{"compound": "cubic Y2O3", "system": "H–vacancy complex (H_{i}–V_{O}), charge -1, atom: Y with 5 O at 2.25 to 2.36 Å and 1 H at 2.28 Å, 2.3 Å from the defect", "method": "r2SCAN ΔSCF", "remark": "such values missed their lab check, which had only other elements", "Y 3d core-level shift relative to the same site in the perfect crystal [eV]": -0.74, "Y 3d binding energy minus its site-averaged value in the defect-free lattice [eV]": -0.66, "initial-state Y 3d binding-energy shift with respect to the corresponding site in the pristine crystal [eV]": -0.23, "final-state relaxation contribution to the Y 3d BE shift from the perfect-lattice value at the same site [eV]": -0.51}